{"compound": "AlHCp adsorbed on Al-terminated Al3Ti(110)", "method": "RPBE//rev-vdW-DF2", "remark": "the same calculation in rev-vdW-DF2 missed its lab check", "E_f [reference phases: Al(s), CH4(g), H2(g)] [eV]": 5.98}
{"compound": "reaction Ru(dmbd)(CO)3(g) + 3 O2(g) → Ru(s) + 9 CO(g) + 5 H2(g)", "system": "dmbd: 2,3-dimethylbutadiene", "method": "RPBE//rev-vdW-DF2", "remark": "this method missed its lab check, putting depositions too far uphill", "ΔE_elec of reaction [eV]": -1.89, "free energy change of the reaction at 200 °C, 1 bar of each gas [eV]": -10.00, "free energy change of the reaction at 300 °C, 1 bar of each gas [eV]": -11.40, "free energy change of the reaction at 400 °C, 1 bar of each gas [eV]": -12.81}
{"compound": "amorphous In-Ga-Zn oxide (In:Ga:Zn = 2:1:1)", "system": "O atom (neighbours Ga at 1.88 Å (which has 3 O), Ga at 2.03 Å (5 O), Zn at 2.18 Å (3 O), In at 2.23 Å (5 O); 2.46 Å from the defect) at an O vacancy holding one H (charge -1; as H on metal; the missing O was bonded to 2 Ga and 1 Zn; nearest metals Ga at 1.7 Å, Ga at 1.9 Å, Zn at 2.4 Å, Ga at 2.6 Å and Ga at 3.7 Å)", "method": "HSE06 ΔSCF on r²SCAN geometries", "remark": "not checked against measurements; a learned potential made the glass; the structure isn't a minimum in HSE06; metals trap two of the electrons, and in HSE06 such forms are almost never as stable as charge +1; without the cell's charged background, about 0.2 eV higher per unit of positive charge", "XPS chemical shift ΔEb of the O 1s level relative to its mean in the defect-free film [eV]": 0.64}
{"compound": "the gas-phase dissociative electron attachment e⁻ + CF2ICF2I → CF2ICF2⁻ (as loosely held pieces) + I", "system": "parent molecule: tetrafluoro-1,2-diiodoethane", "method": "CCSD(T)//ωB97X-D3(BJ)", "remark": "not checked against measurements", "minimum energy thermochemically required for the reaction at 0 K [eV]": -0.99}
{"compound": "amorphous InGaZnO4 generated with a cooling rate of 270 K/ps", "system": "O atom (bonded to 1 In, 1 Ga and 2 Zn at 1.89 to 2.35 Å), defect-free, melt-quenched sample 2", "method": "r²SCAN with semicore states", "remark": "such values missed their lab check; a learned potential made the glass", "¹⁷O quadrupole coupling constant (C_Q) [MHz]": 3.58}
{"compound": "an isolated pair of neutral Nb and Xe atoms", "system": "lowest electronic state found, relative to the separate atoms", "method": "scalar-relativistic LDA", "remark": "not checked against measurements", "interaction energy at a separation of 2.4 Å [eV]": 0.227, "interaction energy at a separation of 2.6 Å [eV]": -0.311, "interaction energy at a separation of 2.8 Å [eV]": -0.435, "interaction energy at a separation of 3 Å [eV]": -0.400}
{"compound": "amorphous SiO2 film surface with an areal OH density of 4.1/nm²", "system": "reaction [C4H10O2Si]H* + HfCl4 → [C4H10O2Si]HfCl3* + HCl at a full inhibitor layer of butyltrihydroxysilane (bound by Si(nBu)(OH)3 + H* → SiC4H11O2* + H2O; 2.8 per nm²), less one molecule per cell,, 1.45 nm² supercell, gas pressure 10 Pa", "method": "transition-state theory on HSE06-D3(BJ)//r²SCAN+rVV10", "remark": "not checked against measurements; one patch of a glass that a learned potential made; the slab has a lower form; with estimated vibrations", "log10 of the net turnover frequency in s⁻¹ at 150 °C, neglecting competing reactions": 3.4, "log10 of the net turnover frequency in s⁻¹ at 250 °C, neglecting competing reactions": 4.1, "log10 of the net turnover frequency in s⁻¹ at 350 °C, neglecting competing reactions": 4.1}
{"compound": "pristine Si(001)(2×1)", "system": "band of the antisymmetric deformation of GeH3 bonded to Ge (2 modes per cell) at the reacting site after the step GeH4(g) → GeH3* + H* (at neighbouring atoms of two dimers in one row (bare Si and bare Ge)), 2.4 nm² per periodic cell", "method": "r²SCAN+rVV10", "remark": "not checked against measurements; this method's intensities are noisy on Si and Ge, and weak ones by twofold or more; the product may have lower forms", "IR band intensity per simulation cell (electric field along the surface normal) [km/mol]": 2.3}